DFT results

## low-density amorphous InGaZnO4 (4.75 g/cm³), Ga atom (bonded to 4 O; 3.10 Å from the defect) at interstitial H (charge -1; as a hydroxyl; nearest metals Zn at 2.4 Å, In at 2.5 Å, Zn at 2.5 Å, Zn at 2.9 Å and Ga at 3.1 Å)
r²SCAN results
remark: not checked against measurements; a learned potential made the glass; metals trap two of the electrons, and in HSE06 such forms are almost never as stable as charge +1; without the cell's charged background, about 0.2 eV higher per unit of positive charge; with the core hole its sign may differ
Ga 1s BE shift (initial state only) vs. mean Ga BE of the defect-free film: -0.22 eV
initial-state ΔBE(Ga 1s) vs. the same atom without the defect: 0.02 eV